Compound	Space group	System	Method	Remark	Result
Al₃Ti	No. 12	point defect Zr(Ti), on 1 of 9 sublattice sites	PBEsol	doubtful: it relaxed to a cell whose proportions differ from the given one's by over 8%	mean density of states in a window of roughly ±0.4 eV centred on E_F 0.561 states/eV per atom
211 MAX phase AlTi₂C	-	point defect Mo(Ti), on 1 of 16 sublattice sites	revTPSS	-	mean density of states in a window of roughly ±0.4 eV centred on E_F 0.399 states/eV per atom
auricupride (Cu₃Au)	-	point defect Li(Au), on 1 of 8 sublattice sites	LDA	-	mean density of states in a window of roughly ±0.4 eV centred on E_F 0.287 states/eV per atom
AlCu₄Ca₂Ge₃	No. 115	point defect V(Ge)⁰ (5-fold site), 30-site supercell	LDA	-	mean density of states in a window of roughly ±0.4 eV centred on E_F 0.406 states/eV per atom
FePt3Ni8	P2/m	neutral Fe-on-Pt antisite (next to 2 Fe and 10 Ni), 24-atom cell	PBEsol	-	mean density of states in a window of roughly ±0.4 eV centred on E_F 1.256 states/eV per atom; spin polarization around the Fermi energy -48.73 %; net magnetic moment of the simulation cell (spin only) 20.85 μ_B; maximum spin magnetic moment on a single atom 2.892 μ_B
TiZrSe₂Te₂	-	two-dimensional crystal	PBEsol	-	mean density of states in a window of roughly ±0.4 eV centred on E_F 0.400 states/eV per atom
6R-TaSe2	R3m	Co substituting for Ta (site 2 of 2), 1 in 8	HSE06	-	mean density of states in a window of roughly ±0.4 eV centred on E_F 0.254 states/eV per atom
VMoSe₂Te₂	No. 6	-	r2SCAN	-	mean density of states in a window of roughly ±0.4 eV centred on E_F 0.420 states/eV per atom; spin polarization around the Fermi energy -27.70 %; maximum spin magnetic moment on a single atom 1.064 μ_B
Y2BiTe	R-3m	-	r2SCAN+rVV10	-	mean density of states in a window of roughly ±0.4 eV centred on E_F 0.414 states/eV per atom
Al₈Mo₃	No. 12	point defect Re(Mo) (12-fold site), on 1 of 9 sublattice sites	vdW-DF2	-	mean density of states in a window of roughly ±0.4 eV centred on E_F 0.241 states/eV per atom
Pt₆Mg₂B	No. 225	point defect Mg(Pt)⁰, 36-site supercell	r2SCAN	-	mean density of states in a window of roughly ±0.4 eV centred on E_F 0.309 states/eV per atom
PbPt₅Si	No. 123	point defect Al(Si), on 1 of 4 sublattice sites	LDA+SOC	-	mean density of states in a window of roughly ±0.4 eV centred on E_F 0.324 states/eV per atom